Relaxed structures from a DFT study of interstitial H near the interface of Si3N4 on Si(111)

They can include metastable forms and reference structures, such as a clean host or a free molecule. Learned potentials proposed many of the starting structures, and made any amorphous part.

A periodic cell (H26N83Si172, charge -1), relaxed in r2SCAN:
281
Lattice="11.5491 0 0 0 13.3358 0 -0.9832 0.6514 26.3475" pbc="T T T"
Si 7.427 6.514 0.448
Si 1.612 3.4 0.492
Si 11.14 6.687 0.459
Si 3.615 6.927 0.559
Si 11.225 0.317 0.737
Si 5.275 3.601 0.708
Si 1.784 10.183 0.661
Si 5.68 10.208 0.732
Si 3.489 0.196 0.792
Si 9.318 10.242 0.928
Si 9.342 3.393 1.005
Si 7.499 0.19 1.157
Si 1.646 5.7 1.171
Si 11.315 9.002 1.269
Si 7.474 8.859 1.396
Si 5.444 5.766 1.519
Si 3.681 9.099 1.461
Si 1.573 12.397 1.5
Si 3.483 2.394 1.583
Si 7.26 2.482 1.615
Si 9.32 5.676 1.587
Si 5.47 12.414 1.553
Si 11.327 2.42 1.718
Si 9.44 12.422 1.811
Si 1.687 5.709 3.649
Si 11.333 9.024 3.724
Si 7.459 8.991 3.798
Si 3.646 9.063 3.819
Si 3.568 2.402 3.924
Si 9.359 5.73 3.92
Si 5.522 5.754 3.875
Si 1.639 12.404 3.869
Si 5.498 12.423 3.894
Si 7.397 2.431 3.95
Si 11.319 2.396 4.024
Si 9.439 12.399 4.088
Si 1.703 7.916 4.539
Si 3.577 4.636 4.63
Si 11.332 4.654 4.62
Si 9.409 7.96 4.629
Si 3.583 11.284 4.615
Si 7.433 11.257 4.607
Si 1.681 1.267 4.748
Si 5.497 1.3 4.723
Si 9.347 1.317 4.747
Si 7.427 4.641 4.708
Si 5.533 7.955 4.67
Si 11.344 11.218 4.696
Si 1.712 7.922 6.936
Si -0.236 4.637 6.969
Si 3.611 4.614 7.016
Si 7.462 4.632 7.048
Si 5.534 7.955 7.017
Si 9.398 7.951 6.994
Si -0.216 11.28 7.034
Si 3.611 11.289 6.958
Si 7.429 11.286 6.978
Si 1.7 1.283 7.091
Si 5.537 1.298 7.071
Si 9.361 1.303 7.091
Si 1.712 10.157 7.724
Si 9.368 10.184 7.721
Si 1.657 3.537 7.806
Si 9.401 3.532 7.818
Si -0.213 6.837 7.765
Si 3.62 6.818 7.808
Si 7.453 6.85 7.799
Si 5.514 10.176 7.776
Si -0.243 13.526 7.842
Si 3.631 13.481 7.814
Si 5.556 3.527 7.866
Si 7.439 13.497 7.872
Si 1.715 10.197 10.048
Si 9.365 10.182 10.045
Si -0.206 6.834 10.118
Si 5.498 10.193 10.126
Si 3.66 13.497 10.148
Si 1.625 3.55 10.166
Si 9.362 3.509 10.173
Si 3.64 6.789 10.182
Si 7.437 6.843 10.15
Si -0.233 13.561 10.212
Si 5.59 3.51 10.253
Si 7.421 13.493 10.265
Si -0.226 9.093 10.713
Si 3.576 2.417 10.775
Si 3.58 9.027 10.834
Si 7.446 9.079 10.834
Si 9.384 5.748 10.855
Si 1.723 12.414 10.876
Si 9.394 12.375 10.868
Si 1.7 5.755 11.024
Si -0.277 2.465 11.073
Si 5.567 5.725 11.106
Si 5.5 12.369 11.105
Si 7.488 2.353 11.153
Si -0.23 9.093 13.002
Si 3.654 2.373 13.054
Si 5.684 1.254 13.217
Si 9.396 5.835 13.179
Si 3.51 9.05 13.152
Si 7.423 9.086 13.158
Si 9.417 12.344 13.19
Si 1.712 12.467 13.217
Si 1.819 5.783 13.433
Si -0.234 2.575 13.507
Si 5.448 12.295 13.502
Si 7.701 2.398 13.568
Si 5.612 5.73 13.559
Si 9.402 8.071 13.861
Si -0.159 11.265 13.885
Si 1.733 1.395 13.997
Si 5.461 8.089 14.012
Si 7.487 11.249 14.011
Si 3.691 4.427 14.129
Si 1.562 8.054 14.083
Si -0.232 5.035 14.204
Si 3.419 11.126 14.185
Si 9.624 1.061 14.275
Si 7.675 4.702 14.327
H 7.659 11.078 15.49
H 4.627 0.409 15.646
N 9.691 8.231 15.59
N 5.388 8.674 15.645
N 0.165 11.221 15.633
N 1.875 1.494 15.734
H 6.527 2.248 15.728
N 3.601 3.77 15.725
N -0.556 5.867 15.829
N 1.048 8.426 15.809
N 3.008 10.452 15.825
N 9.869 13.573 15.854
N 8.049 4.839 16.047
H 9.386 9.127 15.96
H 1.526 0.71 16.287
Si -0.419 7.613 16.312
H 6.105 8.284 16.254
Si 1.342 10.105 16.333
Si 3.271 2.176 16.423
N 4.457 0.885 16.53
H -0.37 3.137 16.591
Si 9.684 5.013 16.628
Si 4.308 9.572 16.633
N 6.824 2.319 16.706
Si -0.568 12.391 16.664
N 10.219 3.378 16.809
Si 7.008 3.974 17.239
Si 8.768 13.327 17.177
Si 4.011 4.394 17.301
N 7.043 13.029 17.307
Si 5.871 1.119 17.495
H 3.219 7.634 17.512
H 8.186 7.849 17.534
N 5.591 4.752 17.561
H 1.943 5.378 17.695
N 5.22 10.572 17.692
N 9.678 11.892 17.663
H 3.547 12.632 17.718
N 0.655 13.047 17.748
N 3.655 8.509 17.799
N 3.227 2.898 17.965
N 2.889 5.534 18.027
N 0.996 10.4 18.038
N 10.84 8.144 18.055
Si 6.604 11.514 18.057
H 0.36 0.585 18.175
Si 9.603 2.715 18.248
N 9.562 5.788 18.171
N 9.337 1.047 18.4
Si 9.275 7.42 18.403
N 7.843 10.364 18.542
N 8.102 3.57 18.599
N 3.214 12.169 18.565
Si 1.554 11.937 18.736
H 10.152 5.386 18.892
Si 0.084 9.333 19.044
H 0.119 3.522 19.099
Si 9.244 11.21 19.14
N 5.129 1.474 19.15
Si 4.444 11.152 19.183
Si 4.433 8.372 19.303
N -0.628 2.903 19.386
N 6.126 8.112 19.375
Si 3.743 2.561 19.518
N 5.866 12.082 19.497
H 7.316 1.074 19.575
Si 3.06 5.574 19.739
Si 7.34 9.253 19.687
Si 8.681 0.665 19.929
H 1.602 1.775 19.954
N 8.473 7.773 19.998
N 10.34 10.152 20.012
Si 7.76 4.154 20.146
N 3.7 7.115 20.146
Si 5.564 13.576 20.237
N 4.037 4.168 20.308
N 6.595 5.404 20.298
N 4.123 9.807 20.274
N 8.598 12.329 20.312
N 1.175 8.993 20.366
N 2.417 1.955 20.535
N 1.505 6.106 20.524
Si 6.825 7.004 20.468
N 1.488 11.961 20.475
Si 2.194 7.679 20.828
H 9.08 7.87 20.82
N 9.253 4.506 20.916
Si 10.363 3.159 20.968
N 9.172 1.811 21.142
N 6.756 3.22 21.234
Si 5.495 4.408 21.235
N 7.192 9.942 21.223
N 4.372 12.944 21.333
Si 1.351 10.479 21.386
N 6.594 0.617 21.612
Si 7.734 11.561 21.724
Si 2.761 12.495 21.654
N 0.302 3.909 21.765
Si 10.203 10.103 21.789
Si 0.639 5.568 21.886
Si 7.614 1.954 21.976
Si 3.764 9.631 22.042
N 6.524 7.352 22.139
Si 2.071 1.928 22.239
N 2.728 8.236 22.377
N 2.732 10.912 22.357
Si 9.409 5.029 22.507
N 10.685 6.209 22.498
N 0.137 10.431 22.529
Si 6.6 8.971 22.55
N 9.114 11.171 22.609
Si 5.499 13.123 22.626
N 9.597 8.698 22.756
N 2.417 13.651 22.816
N 5.179 4.988 22.877
N 6.534 11.872 23.047
H 2.575 5.455 23.1
N 5.074 9.536 23.078
N 0.595 1.923 23.198
N 3.34 2.676 23.259
N 8.044 5.502 23.316
N 1.659 5.867 23.277
N 9.945 3.629 23.416
Si 6.449 6.114 23.388
Si 0.091 3.53 23.481
Si 10.471 7.471 23.639
N 7.82 1.912 23.673
Si 1.964 7.528 23.77
Si 8.899 9.921 23.798
Si 4.39 3.85 24.007
Si 3.304 1.068 24.059
N 0.417 8.197 24.127
N 7.286 9.514 24.092
Si 5.94 10.632 24.093
N 4.971 13.909 24.055
Si 0.19 9.937 24.183
Si 6.369 1.541 24.576
Si 9.124 2.68 24.595
Si 0.585 1.721 24.91
N 5.614 3.001 24.877
H 3.904 7.956 24.947
N 10.171 10.162 24.909
Si 8.348 5.703 24.998
H 2.041 11.165 24.972
N 6.724 6.454 25.147
N 9.677 6.873 25.12
N 0.632 3.499 25.159
H 6.296 3.681 25.208
N 2.959 7.65 25.161
H 4.956 12.246 25.235
H 3.325 5.542 25.323
N 1.136 10.822 25.27
H 10.134 11.089 25.316
N 2.159 1.006 25.403
N 10.351 1.476 25.356
N 3.856 4.682 25.393
N 5.046 11.24 25.39
N 8.531 4.042 25.601
H 7.692 13.347 25.609
H 8.141 11.284 25.838
N 7.096 0.785 25.874

A periodic cell (H26N83Si172, charge -1), relaxed in r2SCAN:
281
Lattice="11.5491 0 0 0 13.3358 0 -0.9832 0.6514 26.3475" pbc="T T T"
Si 1.614 3.395 0.49
Si 7.427 6.514 0.452
Si 11.141 6.689 0.467
Si 3.615 6.929 0.568
Si 11.223 0.316 0.729
Si 5.276 3.604 0.699
Si 1.788 10.188 0.655
Si 5.685 10.214 0.715
Si 3.491 0.193 0.773
Si 9.32 10.242 0.922
Si 9.342 3.391 0.998
Si 7.492 0.188 1.145
Si 1.643 5.694 1.18
Si 11.318 9.005 1.263
Si 7.473 8.861 1.386
Si 5.443 5.765 1.525
Si 3.684 9.104 1.455
Si 1.573 12.4 1.493
Si 5.465 12.413 1.548
Si 3.486 2.39 1.571
Si 7.259 2.481 1.603
Si 9.321 5.671 1.593
Si 11.326 2.42 1.71
Si 9.434 12.424 1.802
Si 1.675 5.697 3.665
Si 11.328 9.02 3.718
Si 7.451 8.987 3.788
Si 3.64 9.059 3.814
Si 3.561 2.394 3.913
Si 7.389 2.424 3.939
Si 5.516 5.749 3.884
Si 9.355 5.719 3.93
Si 1.634 12.4 3.863
Si 5.488 12.416 3.888
Si 11.311 2.39 4.013
Si 9.43 12.395 4.08
Si 1.695 7.911 4.536
Si 3.569 4.624 4.633
Si 9.4 7.955 4.621
Si 3.574 11.276 4.613
Si 7.425 11.252 4.601
Si 1.671 1.264 4.739
Si 5.488 1.294 4.711
Si 9.34 1.314 4.736
Si 7.42 4.629 4.713
Si 11.322 4.635 4.652
Si 5.527 7.954 4.669
Si 11.335 11.214 4.688
Si 1.699 7.914 6.931
Si -0.249 4.611 7.018
Si 3.594 4.602 7.021
Si 9.382 7.944 6.984
Si 5.52 7.957 7.018
Si -0.228 11.27 7.026
Si 3.6 11.28 6.954
Si 7.414 11.28 6.973
Si 1.684 1.272 7.079
Si 5.517 1.285 7.057
Si 9.347 1.287 7.077
Si 7.446 4.616 7.056
Si 1.698 10.148 7.72
Si 9.354 10.177 7.713
Si 1.66 3.508 7.847
Si -0.231 6.829 7.755
Si 3.61 6.81 7.798
Si 7.437 6.841 7.789
Si 5.502 10.178 7.797
Si -0.257 13.517 7.833
Si 3.608 13.476 7.801
Si 5.534 3.508 7.863
Si 9.365 3.497 7.859
Si 7.423 13.496 7.855
Si 1.701 10.179 10.045
Si 9.353 10.178 10.037
Si -0.227 6.814 10.103
Si 7.419 6.835 10.139
Si 3.7 13.426 10.128
Si 1.664 3.506 10.226
Si 9.348 3.467 10.236
Si 3.636 6.794 10.167
Si 5.503 10.25 10.153
Si -0.242 13.54 10.204
Si 7.367 13.455 10.235
Si 5.573 3.501 10.253
Si -0.246 9.075 10.708
Si 3.623 2.327 10.826
Si 3.585 9.038 10.824
Si 7.429 9.076 10.821
Si 9.358 5.731 10.86
Si 1.723 12.403 10.862
Si 9.365 12.377 10.858
Si 1.692 5.749 10.996
Si 7.451 2.321 11.148
Si -0.271 2.434 11.107
Si 5.552 5.719 11.104
Si 5.5 12.362 11.226
Si -0.274 9.071 12.996
Si 3.623 2.322 13.127
Si 3.478 9.037 13.137
Si 7.404 9.067 13.139
Si 9.362 5.788 13.18
Si 9.387 12.331 13.178
Si 1.687 12.438 13.2
Si 1.778 5.79 13.385
Si -0.289 2.549 13.544
Si 7.466 2.289 13.632
Si 5.593 5.731 13.555
Si 9.364 8.028 13.858
Si -0.191 11.25 13.871
Si 1.676 1.349 14.024
Si 5.434 8.093 14.002
Si 3.642 4.464 14.082
Si 1.532 8.046 14.064
Si 7.535 11.188 14.081
Si -0.247 5.012 14.189
Si 3.377 11.098 14.186
Si 5.44 12.219 14.19
Si 9.536 1.049 14.281
Si 7.634 4.644 14.325
Si 5.317 1.206 14.381
H 7.925 10.892 15.506
N 9.668 8.201 15.583
N 5.382 8.706 15.626
N 0.136 11.207 15.62
N 1.95 1.455 15.739
N 3.49 3.908 15.701
H 5.4 12.086 15.701
H 7.132 2.125 15.8
N -0.542 5.859 15.808
N 1.027 8.413 15.793
N 2.974 10.427 15.829
H 9.36 9.102 15.943
N 9.85 13.582 15.854
N 8.089 4.808 16.027
N 4.778 1.332 16.111
H 6.15 8.384 16.213
Si 3.316 2.271 16.329
Si -0.432 7.602 16.299
Si 1.315 10.089 16.32
H 1.544 0.765 16.377
H -0.304 3.166 16.646
Si 9.717 5.004 16.622
Si 4.292 9.572 16.635
Si -0.585 12.39 16.648
N 7.193 2.241 16.813
N 10.275 3.384 16.842
Si 8.772 13.369 17.199
Si 7.109 3.936 17.253
Si 4.016 4.41 17.279
N 7.056 13.028 17.303
Si 5.949 1.175 17.387
N 5.628 4.597 17.506
H 3.213 7.625 17.524
H 8.175 7.86 17.534
H 3.527 12.401 17.569
H 1.998 5.45 17.676
N 5.226 10.531 17.719
N 9.678 11.914 17.671
N 0.656 13.047 17.718
N 3.654 8.498 17.802
N 3.221 2.9 17.911
N 2.938 5.553 18.045
N 10.836 8.154 18.042
N 0.987 10.394 18.024
Si 6.607 11.507 18.036
N 9.578 5.805 18.146
H 0.321 0.552 18.182
Si 9.647 2.718 18.277
N 9.405 1.044 18.437
Si 9.272 7.43 18.39
N 7.853 10.367 18.535
N 3.226 12.149 18.507
N 8.174 3.614 18.642
Si 1.558 11.931 18.701
H 10.13 5.392 18.89
N 5.131 1.451 19.028
Si 0.083 9.334 19.038
H 0.16 3.53 19.145
Si 9.247 11.218 19.136
Si 4.456 11.148 19.188
Si 4.439 8.379 19.304
N -0.591 2.91 19.422
N 6.131 8.115 19.375
Si 3.752 2.562 19.456
N 5.883 12.072 19.487
H 7.347 1.084 19.554
Si 7.345 9.257 19.677
Si 3.078 5.582 19.755
Si 8.707 0.671 19.942
H 1.623 1.755 19.92
N 8.48 7.776 19.992
N 10.343 10.155 20.01
Si 7.791 4.184 20.17
N 3.715 7.124 20.165
Si 5.58 13.591 20.171
N 4.059 4.162 20.282
N 6.604 5.418 20.286
N 4.126 9.81 20.28
N 8.601 12.333 20.316
N 1.18 8.998 20.359
N 1.508 11.967 20.44
N 2.432 1.972 20.497
N 1.521 6.112 20.537
Si 6.833 7.016 20.471
Si 2.204 7.69 20.835
H 9.091 7.876 20.809
N 9.283 4.527 20.937
Si 10.38 3.166 20.993
N 9.183 1.82 21.158
N 6.777 3.243 21.234
Si 5.506 4.414 21.222
N 7.202 9.938 21.217
N 4.369 12.967 21.27
Si 1.361 10.491 21.37
N 6.571 0.659 21.57
Si 2.768 12.513 21.619
Si 7.743 11.554 21.71
N 0.335 3.918 21.787
Si 10.212 10.107 21.785
Si 0.662 5.578 21.906
Si 7.616 1.964 21.968
Si 3.767 9.649 22.042
N 6.531 7.359 22.144
Si 2.069 1.954 22.207
N 2.74 10.938 22.342
N 2.728 8.26 22.384
Si 9.427 5.043 22.525
N 10.707 6.215 22.523
Si 6.603 8.98 22.549
N 0.149 10.443 22.518
N 9.121 11.175 22.603
Si 5.49 13.143 22.573
N 9.609 8.704 22.762
N 2.42 13.672 22.775
N 5.185 4.994 22.867
N 6.532 11.895 23.008
H 2.601 5.484 23.114
N 5.079 9.551 23.074
N 0.594 1.919 23.188
N 3.332 2.693 23.244
N 8.053 5.512 23.32
N 1.681 5.887 23.292
N 9.953 3.629 23.415
Si 6.455 6.118 23.388
Si 0.1 3.527 23.489
N 7.816 1.909 23.666
Si 10.483 7.483 23.653
Si 1.974 7.549 23.78
Si 8.907 9.931 23.795
Si 3.298 1.076 24.029
Si 4.39 3.856 23.996
N 4.964 13.913 24.015
N 0.425 8.215 24.138
N 7.29 9.539 24.085
Si 5.946 10.66 24.074
Si 0.198 9.955 24.176
Si 6.36 1.534 24.557
Si 9.123 2.677 24.587
Si 0.586 1.709 24.897
N 5.606 2.994 24.864
N 10.179 10.18 24.905
Si 8.35 5.707 25.003
H 3.912 7.974 24.965
H 2.043 11.194 24.968
N 9.68 6.879 25.129
N 0.641 3.489 25.16
H 6.289 3.671 25.203
N 6.727 6.456 25.151
N 2.967 7.662 25.172
H 4.951 12.266 25.221
N 10.349 1.472 25.348
H 3.343 5.557 25.316
N 1.142 10.841 25.265
H 10.14 11.108 25.308
N 2.163 0.995 25.383
N 3.866 4.691 25.385
N 5.057 11.262 25.377
N 8.533 4.041 25.596
H 7.674 13.333 25.598
H 8.144 11.286 25.832
N 7.073 0.769 25.859

A periodic cell (H26N83Si172, net moment 1 μB), relaxed in r2SCAN:
281
Lattice="11.5491 0 0 0 13.3358 0 -0.9832 0.6514 26.3475" pbc="T T T"
Si 7.429 6.513 0.446
Si 1.611 3.401 0.489
Si 11.14 6.687 0.455
Si 3.615 6.927 0.556
Si 11.225 0.317 0.734
Si 5.275 3.603 0.705
Si 1.786 10.184 0.657
Si 5.68 10.208 0.731
Si 3.489 0.196 0.79
Si 9.318 10.242 0.923
Si 9.343 3.394 1.002
Si 7.499 0.189 1.156
Si 1.645 5.7 1.168
Si 11.315 9.003 1.255
Si 7.475 8.858 1.392
Si 5.445 5.767 1.516
Si 3.682 9.099 1.456
Si 1.573 12.397 1.495
Si 5.47 12.414 1.547
Si 3.483 2.395 1.578
Si 7.26 2.483 1.608
Si 9.323 5.676 1.585
Si 11.327 2.42 1.714
Si 9.441 12.421 1.805
Si 1.688 5.708 3.646
Si 11.335 9.024 3.713
Si 7.462 8.991 3.792
Si 3.647 9.062 3.813
Si 3.569 2.404 3.917
Si 7.399 2.431 3.942
Si 9.363 5.731 3.917
Si 5.525 5.757 3.872
Si 1.641 12.404 3.863
Si 5.5 12.423 3.887
Si 11.319 2.396 4.019
Si 9.442 12.398 4.082
Si 1.704 7.916 4.532
Si 3.579 4.637 4.623
Si 11.335 4.652 4.619
Si 9.412 7.961 4.622
Si 3.584 11.282 4.604
Si 7.436 11.258 4.597
Si 1.682 1.268 4.738
Si 5.498 1.3 4.709
Si 9.346 1.315 4.738
Si 7.431 4.642 4.699
Si 5.536 7.959 4.666
Si 11.347 11.216 4.687
Si 1.714 7.922 6.927
Si 3.612 11.286 6.946
Si -0.226 4.639 6.971
Si 3.611 4.617 7.008
Si 7.465 4.634 7.038
Si 5.534 7.954 7.014
Si 9.4 7.951 6.987
Si -0.212 11.278 7.024
Si 7.435 11.285 6.968
Si 1.698 1.285 7.079
Si 5.534 1.301 7.056
Si 9.363 1.296 7.081
Si 1.714 10.154 7.716
Si 9.373 10.183 7.712
Si 1.666 3.534 7.811
Si 5.556 3.529 7.849
Si 9.401 3.526 7.806
Si -0.21 6.84 7.759
Si 3.62 6.819 7.802
Si 7.456 6.852 7.791
Si 5.518 10.181 7.769
Si -0.24 13.523 7.83
Si 3.629 13.481 7.79
Si 7.431 13.499 7.853
Si 1.72 10.189 10.039
Si 9.377 10.182 10.034
Si -0.197 6.83 10.112
Si 7.44 6.837 10.142
Si 5.519 10.175 10.12
Si 3.655 13.482 10.121
Si 1.653 3.546 10.176
Si 5.604 3.522 10.233
Si 9.406 3.513 10.162
Si 3.646 6.79 10.175
Si 7.436 13.495 10.242
Si -0.227 13.558 10.198
Si -0.221 9.088 10.714
Si 3.61 2.399 10.767
Si 3.586 9.029 10.837
Si 7.467 9.072 10.834
Si 9.388 5.751 10.858
Si 1.722 12.406 10.869
Si 9.403 12.373 10.867
Si 1.71 5.756 11.029
Si 7.535 2.384 11.086
Si -0.253 2.455 11.08
Si 5.569 5.729 11.11
Si 5.502 12.345 11.053
Si -0.231 9.083 13.003
Si 3.638 2.376 13.052
Si 9.39 5.823 13.181
Si 3.514 9.052 13.155
Si 7.427 9.083 13.155
Si 9.426 12.34 13.187
Si 1.702 12.462 13.208
Si 1.817 5.786 13.438
Si 7.678 2.38 13.521
Si -0.239 2.58 13.517
Si 5.457 12.297 13.465
Si 5.607 1.279 13.614
Si 5.605 5.733 13.563
Si 9.401 8.062 13.867
Si -0.16 11.254 13.889
Si 1.719 1.379 14.002
Si 5.466 8.096 14.018
Si 7.494 11.254 14.002
Si 3.685 4.432 14.136
Si 1.565 8.057 14.091
Si -0.234 5.039 14.211
Si 3.412 11.134 14.174
Si 9.614 1.054 14.277
Si 7.657 4.69 14.32
H 7.641 11.091 15.482
N 9.695 8.231 15.59
N 5.411 8.714 15.637
N 0.168 11.226 15.633
N 1.886 1.475 15.732
N 3.605 3.757 15.723
H 6.511 2.244 15.753
N -0.559 5.868 15.827
N 1.052 8.432 15.81
N 3.016 10.462 15.813
H 4.535 13.598 15.765
N 9.858 13.573 15.852
N 8.049 4.814 16.03
H 9.382 9.123 15.965
H 6.152 8.358 16.239
H 1.517 0.707 16.298
Si -0.416 7.616 16.32
Si 1.347 10.112 16.336
Si 3.27 2.168 16.434
N 4.444 0.868 16.573
H -0.358 3.153 16.618
Si 9.681 5.01 16.628
Si 4.314 9.582 16.636
N 6.81 2.317 16.728
Si -0.57 12.392 16.669
N 10.22 3.377 16.808
Si 7.005 3.974 17.244
Si 8.765 13.326 17.184
Si 4.011 4.395 17.302
N 7.041 13.028 17.311
Si 5.871 1.111 17.523
N 5.591 4.764 17.548
H 3.221 7.637 17.505
H 8.191 7.871 17.532
H 1.939 5.37 17.696
N 5.217 10.58 17.695
N 9.675 11.891 17.662
H 3.546 12.659 17.744
N 0.652 13.053 17.75
N 3.66 8.511 17.79
N 3.234 2.899 17.968
N 2.887 5.534 18.022
N 0.997 10.404 18.037
N 10.843 8.145 18.054
Si 6.604 11.515 18.068
H 0.344 0.583 18.186
N 9.547 5.795 18.159
Si 9.603 2.716 18.251
N 9.336 1.048 18.401
Si 9.272 7.427 18.403
N 7.841 10.366 18.545
N 8.103 3.576 18.599
N 3.21 12.171 18.575
Si 1.55 11.941 18.744
H 10.071 5.363 18.913
Si 0.086 9.334 19.046
H 0.11 3.537 19.104
Si 9.243 11.21 19.144
N 5.129 1.479 19.167
Si 4.441 11.156 19.191
Si 4.433 8.375 19.3
N -0.629 2.905 19.386
N 6.126 8.113 19.373
Si 3.741 2.564 19.527
N 5.863 12.087 19.501
H 7.316 1.075 19.577
Si 3.058 5.576 19.737
Si 7.339 9.253 19.69
Si 8.681 0.665 19.934
H 1.598 1.781 19.956
N 8.473 7.772 19.998
N 10.34 10.152 20.011
N 3.698 7.117 20.139
Si 7.757 4.154 20.15
N 4.036 4.171 20.307
N 6.591 5.404 20.295
N 4.122 9.807 20.273
N 8.598 12.329 20.313
Si 5.56 13.577 20.251
N 1.176 8.995 20.364
N 2.414 1.956 20.536
N 1.505 6.107 20.522
Si 6.822 7.004 20.466
N 1.483 11.963 20.48
Si 2.194 7.679 20.827
H 9.08 7.867 20.82
N 9.253 4.509 20.912
Si 10.363 3.16 20.97
N 9.171 1.813 21.144
N 6.754 3.22 21.235
Si 5.493 4.41 21.236
N 7.192 9.943 21.224
N 4.372 12.941 21.343
Si 1.35 10.478 21.388
N 6.596 0.615 21.619
Si 7.734 11.561 21.729
Si 2.758 12.495 21.66
N 0.302 3.91 21.763
Si 10.202 10.101 21.79
Si 0.639 5.568 21.884
Si 7.613 1.955 21.98
Si 3.763 9.63 22.044
N 6.522 7.352 22.138
Si 2.069 1.929 22.241
N 2.728 8.234 22.376
N 2.731 10.91 22.358
Si 9.409 5.032 22.505
N 10.685 6.21 22.495
N 0.136 10.428 22.53
Si 6.6 8.97 22.551
N 9.114 11.17 22.611
Si 5.5 13.122 22.634
N 9.596 8.697 22.757
N 2.415 13.652 22.819
N 5.178 4.989 22.878
H 2.575 5.454 23.098
N 5.074 9.535 23.078
N 6.536 11.871 23.053
N 0.594 1.926 23.198
N 3.34 2.677 23.26
N 8.043 5.503 23.314
N 1.658 5.865 23.275
N 9.944 3.63 23.412
Si 6.448 6.114 23.387
Si 0.092 3.534 23.48
Si 10.472 7.471 23.638
N 7.819 1.914 23.675
Si 1.963 7.526 23.769
Si 8.899 9.919 23.8
Si 4.389 3.851 24.008
Si 3.303 1.069 24.06
N 0.417 8.196 24.129
N 7.286 9.511 24.094
Si 5.94 10.629 24.096
N 4.971 13.91 24.061
Si 0.191 9.935 24.184
Si 6.369 1.544 24.579
Si 9.125 2.682 24.593
Si 0.584 1.723 24.908
N 5.614 3.004 24.88
H 3.903 7.955 24.945
N 10.171 10.163 24.912
Si 8.349 5.703 24.995
H 2.042 11.166 24.968
N 6.726 6.453 25.148
N 9.677 6.872 25.119
N 0.631 3.501 25.159
H 6.299 3.686 25.203
N 2.959 7.648 25.16
H 4.954 12.244 25.233
H 3.324 5.544 25.322
N 1.139 10.821 25.268
H 10.136 11.097 25.304
N 2.158 1.008 25.404
N 10.351 1.477 25.356
N 3.854 4.684 25.394
N 5.045 11.238 25.391
N 8.534 4.044 25.601
H 7.689 13.345 25.606
H 8.138 11.286 25.834
N 7.098 0.786 25.875
